Calculated properties

Compound & Space group & Theory & Heat of formation [eV per atom] \\
\hline
hexagonal SnPt5 & No. 189 & HSE06 & -0.3 \\